| crystal | symmetry | functional | hole mass (harmonic mean over directions) [m_e] | shear modulus (Hill average) [GPa] | Young's modulus (Hill average) [GPa] | highest zone-centre vibration of the computed cell [cm⁻¹] | Poisson's ratio (Hill average) | longitudinal speed of sound in a polycrystal [km/s] |
|---|---|---|---|---|---|---|---|---|
| Mg2Sc2N2SO | I4/mmm | HISS | 0.400 | 118.8 | 286.9 | 580.2 | 0.207 | 9.383 |